We ran vdW-DF2 on adsorbed Mo(C6H6)2 on clean TiN(100) (molecularly adsorbed at 0.86 per nm²) (remark: the same calculation in r2SCAN+rVV10 missed its lab check) and found that its adsorption energy (negative if bound) is -0.60 eV.
We ran a collision-limit estimate on ωB97M(2)//PBE0-D3(BJ) on the gas-phase reaction ReCl6 → ReCl5 + Cl (remark: not checked against measurements; spin-orbit coupling is treated only roughly) and found that its upper bound on log10(k∞/s⁻¹) at 200 °C is 3.6, its upper bound on log10(k∞/s⁻¹) at 300 °C is 6.0 and its upper bound on log10(k∞/s⁻¹) at 400 °C is 7.6.